trigonal Ta$_2$C (P-3m1), Fe solute, rich limits set by the pure elements or spontaneous vacancies, ignoring other compounds / DFT (r2SCAN) (remark: this method missed its lab check) / equilibrium activation energy of diffusion by Ta vacancies, from its most stable site (Ta-rich) 8.09 eV / equilibrium activation energy of diffusion by Ta vacancies, from its most stable site (C-rich) 7.00 eV
trigonal Ta$_2$N (P-31m), Hf solute, rich limits set by the pure elements or spontaneous vacancies, ignoring other compounds / RPBE on r2SCAN geometries (remark: the same calculation in r2SCAN missed its lab check) / equilibrium activation energy of diffusion by Ta vacancies, from its most stable site (Ta-rich) 5.70 eV / equilibrium activation energy of diffusion by Ta vacancies, from its most stable site (N-rich) 4.53 eV
TaN (P-62m), dissolved Si, rich limits set by the pure elements or spontaneous vacancies, ignoring other compounds / optB86b-vdW on r2SCAN geometries (remark: the same calculation in r2SCAN missed its lab check; may not be converged with the cell's size; this route is in doubt) / equilibrium activation energy of diffusion by Ta vacancies, from its most stable site (Ta-rich) 6.65 eV / equilibrium activation energy of diffusion by Ta vacancies, from its most stable site (N-rich) 3.97 eV